Simulation summary

With Boltzmann equation in PET-MAD, on a structure that the potential relaxed and DFT didn't, we obtain for trigonal CaPtTeO6 [#149] (temperature: 300) a relative weight of the Wigner coherence term in κ_lat at 300 K (BTE with an ML interatomic potential) of 1.14 %, a 4ph share of the total scattering rate of heat-carrying phonons at 300 K (phonon BTE with an ML potential) of 4.8 %, a phonon MFP at 50% of cumulative κ_L at 300 K from the Boltzmann transport equation with an MLIP of 48.4 nm, a lattice contribution to the a-axis thermal conductivity at 300 K (MLFF + BTE) of 16.55 W m-1 K-1, a BTE-calculated LTC along the b axis at 300 K using a machine-learning force field (MLFF) of 16.55 W m-1 K-1 and a c-axis phonon thermal conductivity κ_ph at T = 300 K (Boltzmann transport equation, MLFF) of 4.56 W m-1 K-1.